Simulation summary

formula; space group; case; functional; remark; ¹⁷O C_Q [MHz]; spin-up minus spin-down electron count in the atom's Voronoi cell [electrons]
alpha-quartz SiO2; P3221; interstitial Cu, charge 0, spin 1/2, about C2 symmetry, nucleus: O with 2 Si at 1.61 to 1.62 Å, 3.01 Å from the atom with the most spin, mean of 2 alike; r2SCAN on HSE06 geometries; this charge is never the stable one; -5.09; 0.007
monoclinic HfO2; P21/c; Al on Hf's site next to F on O's site, charge +1, spin 1/2, on the O site with 3 Hf at a mean 2.08 Å, about C1 symmetry, nucleus: O with 1 Al at 1.94 Å and 3 Hf at 2.23 to 2.67 Å, 2.4 Å from the atom with the most spin; r2SCAN on HSE06 geometries; a lower, rearranged state exists; -3.18; 0.191
α-Al2O3; R-3c, no. 167; C-on-Al substitution (C_Al), charge +2, spin 1/2, about C1 symmetry, nucleus: O with 4 Al at 1.88 to 2.04 Å, 2.44 Å from the atom with the most spin; r2SCAN on HSE06 geometries; -; -1.31; 0.178
Ga1 In1 O4 Zn1; P2/m, no. 10; In vacancy (V_In), Ga and Zn ordered in rows, charge 0, spin 1/2, on the In site with 6 O at a mean 2.19 Å, about C1 symmetry, nucleus: O with 1 Ga at 1.87 Å and 2 Zn at 1.95 to 1.97 Å, 3.55 Å from the atom with the most spin; r2SCAN on HSE06 geometries; the state is in doubt; 2.79; 0.018